{"compound": "C14H14AgN5O3", "space_group": "P2/c", "method": "r2SCAN+rVV10", "principal component of the electric field gradient at the silver site [×10²¹ V/m²]": -20.3, "(V_xx − V_yy)/V_zz at the Ag site": 0.49}
{"compound": "Ca4AlSi3", "space_group": "Pmm2", "method": "r2SCAN", "ΔH_f [eV/atom]": -0.54}
{"compound": "antiperovskite SrPt3P", "method": "r2SCAN", "bare conduction-electron plasma energy E_p [eV]": 3.66, "smallest eigenvalue of the unscreened plasma frequency tensor [eV]": 3.46, "solar absorptance α_s (opaque) [%]": 45, "visible transmittance T_vis at a film thickness of 10 nm [%]": 21, "average interband ε₂ between 800 and 2500 nm": 27}
{"compound": "CsCl-type ScCu", "method": "r2SCAN", "real part of the dielectric function at 633 nm": -2.8, "dielectric loss factor ε″ at 633 nm wavelength": 7.0}
{"compound": "TiNb2Se6", "space_group": "C2/m", "method": "r2SCAN+rVV10", "⟨q_Bader⟩(Ti) [e]": 1.67, "⟨q_Bader⟩(Nb) [e]": 1.61, "⟨q_Bader⟩(Se) [e]": -0.82}
{"compound": "Li4FeGeO6", "space_group": "C2", "method": "r2SCAN+U shifted to the HSE06 gap", "calculated absorption onset energy minus bandgap [eV]": 0.20, "direct-transition absorption onset at α = 10 × 10⁴ cm⁻¹ [eV]": 1.92, "direct contribution to the absorption coefficient at 589 nm [per μm]": 2.6, "η_max of an ideal 0.5 μm thick solar cell (direct transitions only) [%]": 13.4}
{"compound": "SrPbBi2TiNb2O12", "space_group": "I4mm", "method": "r2SCAN", "ΔH_f [eV/atom]": -2.48}
{"compound": "KCuAu2S2", "space_group": "C2/m", "method": "r2SCAN+rVV10", "S 3p electron count per atom (filled states)": 4.8, "S 3p-band center vs. VBM (occupied states) [eV]": -3.90}
{"compound": "Sr2NiIr3Si4", "space_group": "P-4m2", "method": "r2SCAN", "⟨q_Bader⟩(Sr) [e]": 1.38, "⟨q_Bader⟩(Ni) [e]": -0.24, "⟨q_Bader⟩(Ir) [e]": -1.90, "⟨q_Bader⟩(Si) [e]": 0.80}
{"compound": "K3Ir2O6", "space_group": "R-3", "method": "r2SCAN", "E_coh with spin-orbit coupling [eV/atom]": 4.24}
{"compound": "Ba2Nb2O7", "space_group": "Cmc21", "method": "r2SCAN", "Pugh's ratio B/G": 1.53, "v_l [km/s]": 4.83, "shear wave velocity [km/s]": 2.85, "average acoustic velocity [km/s]": 3.16, "Debye temperature θ_D [K]": 381, "glass limit of κ_lat [W m⁻¹ K⁻¹]": 0.96}
{"compound": "Pb3ZrTi2O9", "space_group": "Pmm2", "method": "r2SCAN", "Pb 6s electron count per atom (filled states)": 1.8, "Pb 6s-band center vs. VBM (occupied states) [eV]": -5.65, "Pb 6p electron count per atom (filled states)": 0.9, "Pb 6p-band center vs. VBM (occupied states) [eV]": -3.40, "Zr 4d electron count per atom (filled states)": 1.8, "Zr 4d-band center vs. VBM (occupied states) [eV]": -3.59}
{"compound": "La3In2Ga3O12", "space_group": "Ia-3d", "method": "r2SCAN shifted to the HSE06 gap", "refractive index n (λ → ∞)": 1.92, "optical dielectric constant": 3.70, "RI at 589 nm": 1.96, "constringence": 40, "direct-transition absorption onset at α = 1 × 10⁴ cm⁻¹ [eV]": 4.68, "calculated absorption onset energy minus bandgap [eV]": 0.13}
{"compound": "ScZrNiCu", "space_group": "Amm2", "method": "r2SCAN", "⟨q_Bader⟩(Sc) [e]": 1.52, "⟨q_Bader⟩(Zr) [e]": 1.35, "⟨q_Bader⟩(Ni) [e]": -1.52, "⟨q_Bader⟩(Cu) [e]": -1.35}
{"compound": "MgPdAgGa", "space_group": "F-43m", "method": "r2SCAN", "reflection dip wavelength λ_dip [nm]": 510, "reflectivity at the dip [%]": 9}
{"compound": "C12H12Br4CuN2", "space_group": "P-1", "method": "HSE06", "calculated smallest direct band-gap energy E_g,dir [eV]": 3.18}